Q: What does WC give for orthorhombic Fe₂CoNi₅ in Pmmm, no. 47 (remark: doubtful: it includes the strain energy of another functional's geometry)?
A: The formation energy per atom is -0.09 eV per atom.

Q: What does GFN1-xTB (tight binding) give for monoclinic HfWZr₂S₈ in C2/m, no. 12?
A: The volume is 22.8 Å³ per atom.

Task: estimate the GGA-PBEsol result for Ag2NiGeO4 in Pmm2 (+2% biaxial strain in the (001) plane).
Answer: maximum first-shell bond length around oxygen 1.999 Å and out-of-plane strain ε_⊥ for the (001) orientation -2.834 %

Q: What does GGA-PBEsol give for orthorhombic BaCaZr₂O₆ in Pmm2, no. 25?
A: The formation energy per atom is -3.34 eV per atom.